Within DFT (PBEsol), In3PAs2 (P3m1) is found to have a formation enthalpy of -0.2 eV atom⁻¹. Mg2Co3O5 (I-4m2) was studied in DFT (PBEsol), where its formation enthalpy equals -1.5 eV atom⁻¹. Within PET-MAD-S 1.6 (machine-learned potential), BaZnGeSb2 (P-6m2) is found to have a formation enthalpy of -0.4 eV atom⁻¹. Within DFT (PBE), ordered Ga2S1.5Te1.5 (Immm) is found to have a formation enthalpy of -0.1 eV atom⁻¹. Within DFT (LDA), In2GaN2As (P3m1) is found to have a formation enthalpy of -0.2 eV atom⁻¹. Within PBE+U, EuIr4C4 (P4_2/nmc) is found to have a formation enthalpy of 0.7 eV atom⁻¹. Within PBE+U, FeZn3Ge2O8 (P21/c) is found to have a formation enthalpy of -1.9 eV atom⁻¹. Ag2SeP (R-3m) was studied in DFT (PBE), where its formation enthalpy equals 0.2 eV atom⁻¹. Al3P3N8 (P-6) was studied in DFT (PBEsol) (remark: doubtful: it includes the strain energy of another functional's geometry), where its formation enthalpy equals -0.9 eV atom⁻¹. Within PET-OMat-S (machine-learned potential), InAlAsP (Pmn2_1) is found to have a formation enthalpy of -0.4 eV atom⁻¹. Zn5Se4Te (I-4m2) was studied in PET-OMat-S (machine-learned potential), where its formation enthalpy equals -0.7 eV atom⁻¹. Within PET-OMat-S (machine-learned potential), In2GaBSb4 (R3m) is found to have a formation enthalpy of 0.2 eV atom⁻¹. Within DFT (PBE), SnSi3O8 (Cmmm) is found to have a formation enthalpy of -2.3 eV atom⁻¹. WS3 (P6/mmm) was studied in PET-OMat-S (machine-learned potential), where its formation enthalpy equals 0.0 eV atom⁻¹. Ti2TaHfSi4 (Pmmm) was studied in SCAN (remark: doubtful: it includes the strain energy of another functional's geometry), where its formation enthalpy equals -0.4 eV atom⁻¹. In2NP (P-3m1) was studied in rev-vdW-DF2, where its formation enthalpy equals 0.4 eV atom⁻¹.